DFT results

Calculations on TmYO2Cl2 (P3m1) with r2SCAN+D4 yield a density of 5.27 g/cm³ and an energy above competing phases of 3 meV/atom.